crystal; symmetry; method; remark; result
MoTeSe; No. 164; r2SCAN+rVV10; -; "electrons per atom (filled shells, Mo 4d) 5.3; band centre from the valence band top (filled shells, Mo 4d) -2.91 eV; electrons per atom (filled shells, Te 5s) 1.8; band centre from the valence band top (filled shells, Te 5s) -11.85 eV; electrons per atom (filled shells, Te 5p) 4.1; band centre from the valence band top (filled shells, Te 5p) -3.66 eV"
intermetallic La3Cu2Ga7; No. 166; r²SCAN; metallic, and in good metals electrons carry most of the heat; "bulk over shear modulus 1.65; longitudinal sound speed 4.48 km/s; transverse sound speed 2.59 km/s; mean sound speed 2.88 km/s; Debye temperature 319 K; minimum lattice thermal conductivity 0.74 W/(m K)"
intermetallic Ca4RhZn; No. 15; r²SCAN; -; "nearest neighbours (Ca–Rh) 2.92 Å; nearest neighbours (Ca–Zn) 3.17 Å"
C16H12N2NiO5; No. 2; r2SCAN+rVV10 shifted to the HSE06 gap; -; "refractive index at 589 nm (at 34° from a) 1.57; refractive index at 589 nm (at 33° from b) 1.92; refractive index at 589 nm (at 41° from c) 1.99"
copper germanide (Cu7Ge3); No. 12; r²SCAN; -; "unscreened plasma energy of free electrons 7.12 eV; least unscreened plasma energy over polarisations 6.61 eV; lowest plasmon 17.13 eV; plasmonic quality −ε1/ε2 at 633 nm 0.94; sunlight absorbed by an opaque piece 24 %; daylight through a 10 nm film 26 %"
lanthanum palladium copper silicide (La2Pd3CuSi4); No. 115; r²SCAN; -; "interband ε2 (0.5 eV) 53; interband ε2 (0.75 eV) 38; interband ε2 (1 eV) 23; interband ε2 (1.25 eV) 20; interband ε2 (1.5 eV) 15; interband ε2 (2 eV) 14"
Sc3PdAl12; P4/mmm; r²SCAN; -; "permittivity at 633 nm (ε1) -3.9; permittivity at 633 nm (ε2) 33"
lithium beryllium phosphate; No. 82; r2SCAN shifted to the HSE06 gap; -; "refractive index at long wavelengths 1.57; electronic permittivity 2.48; refractive index at 589 nm 1.58; birefringence at long wavelengths 0.005; birefringence at 589 nm 0.005; Abbe number 95"